Calculated properties

At the B3LYP-D4/C-PCM with no outer waters level, [Sn(NH$_3$)$_2$(H$_2$O)$_2$]²⁺(aq) (distorted seesaw, singlet) shows a bond distance between Sn and the ammonia nitrogen of 2.311 Å, a length of the shortest Sn–OH₂ bond of 2.481 Å and a largest Sn–O$_w$ bond distance of 2.503 Å.